DFT results

Task: estimate the r2SCAN+rVV10 with HSE06 band edges result for P63/mmc Tl(10-10) on R-3m CdCl2(0001), fit 2 (remark: this method failed a lab check: a barrier's change between two metals on one substrate).
Answer: n-type Schottky barrier height 0.0980 eV and p-type Schottky barrier height 4.76 eV